First-principles data

revPBE predicts that a sheet of Ta3Se4S2 (remark: doubtful: it includes the strain energy of another functional's geometry) has an energy of mixing from TaS2 and TaSe2 as such sheets of -3.565 meV/atom.
PBE gives an ultrathin sheet of ordered TaSe$_{1.25}$S$_{0.75}$ (remark: doubtful: it includes the strain energy of another functional's geometry) an energy of mixing from TaS2 and TaSe2 as such sheets of -5.621 meV/atom.